Computed values

compound & space group & functional & remark & ΔE$_{mix}$ vs. Cm In$_{2}$PAs and Cm Ga$_{2}$PAs [meV atom⁻¹] \\
\hline
In$_{5}$GaP$_{3}$As$_{3}$ & Cm, no. 8 & revPBE & doubtful: it includes the strain energy of another functional's geometry & 7.880 \\